Within ωB97M-V//ωB97X-D3(BJ), gaseous S(OtBu)2 (name: bis(tert-butoxo)sulfur) is found to have a S 3p share of the extra electron's orbital in the relaxed anion of 56 %, a O 2p share of the extra electron's orbital in the relaxed anion of 34 %, a C 2p share of the extra electron's orbital in the relaxed anion of 4 % and a root-mean-square radius of the extra electron's orbital in the relaxed anion of 1.8 Å.